DFT results

## Ag (Fm-3m)
r2SCAN+rVV10 results
electronic DOS in a window of about ±0.2 eV centered on the Fermi energy: 0.255 states/eV per atom
mean magnitude of the group velocity on the Fermi surface: 14.78 10⁵ m/s